With GAM, we obtain for Ga₃InP₃Sb in R3m, no. 160 (remark: without LO-TO splitting) a highest zone-center phonon of 349 cm⁻¹.
Calculations on CGe₄ in R3m, no. 160 (+1% biaxial strain in the (0001) plane) with DFT (PBEsol) (remark: without LO-TO splitting) yield a highest zone-center phonon of 631 cm⁻¹.
Calculations on MoPt2-type Pt₂W (at 8 GPa) with DFT (r2SCAN) (remark: without LO-TO splitting) yield a highest zone-center phonon of 198 cm⁻¹.
With DFT (r2SCAN), we obtain for Cd₄SSeTe₂ in I-42m, no. 121 (remark: without LO-TO splitting) a highest zone-center phonon of 246 cm⁻¹.
With hybrid DFT (HSE06), we obtain for CLaN₂O₂Y in P3m1, no. 156 (remark: without LO-TO splitting) a highest zone-center phonon of 2146 cm⁻¹.
Calculations on LaTiO in P4/nmm with hybrid DFT (HSE06) (remark: without LO-TO splitting) yield a highest zone-center phonon of 388 cm⁻¹.
With DFT (r2SCAN), we obtain for CaCl₃PZn₂ in Pm, no. 6 (remark: without LO-TO splitting) a highest zone-center phonon of 374 cm⁻¹.
Calculations on Ta2Al in I4/mmm with PET-MAD-S 1.6 (machine-learned potential) (remark: without LO-TO splitting) yield a highest zone-center phonon of 287 cm⁻¹.
Calculations on ordered Si₀.₅Ge₀.₁₂₅Sn₀.₃₇₅ in P2, no. 3 with DFT (r2SCAN) (remark: without LO-TO splitting) yield a highest zone-center phonon of 420 cm⁻¹.
Calculations on Ge₄Hf₄PdPt₃ in P-43m, no. 215 (on the lattice of Ti4PdPt3Ge4) with PET-MAD-S 1.6 (machine-learned potential) (remark: without LO-TO splitting) yield a highest zone-center phonon of 255 cm⁻¹.
Calculations on CGaOSc in R-3m, no. 166 with MACE-MPA-0 (machine-learned potential) (remark: without LO-TO splitting) yield a highest zone-center phonon of 543 cm⁻¹.
With r2SCAN+D3(BJ), we obtain for NaLaHfO4 in P4/nmm (on the lattice of NaLaTiO4) (remark: without LO-TO splitting) a highest zone-center phonon of 895 cm⁻¹.
With DFT (PBEsol), we obtain for GeTiW in P4/nmm, no. 129 (remark: without LO-TO splitting) a highest zone-center phonon of 405 cm⁻¹.
Calculations on Pt₃V₂ in I4/mmm, no. 139 with DFT (r2SCAN) (remark: without LO-TO splitting) yield a highest zone-center phonon of 312 cm⁻¹.
With rigid-ion Morse (force field), we obtain for NiSiO₃ (nickel metasilicate) in R-3, no. 148 (-2.25% uniaxial strain along [0001], other dimensions held) (remark: without LO-TO splitting) a highest zone-center phonon of 952 cm⁻¹.
Calculations on KAuO₂ (potassium aurate(III)) in Cmcm, no. 63 with DFT (PBEsol) (remark: without LO-TO splitting) yield a highest zone-center phonon of 604 cm⁻¹.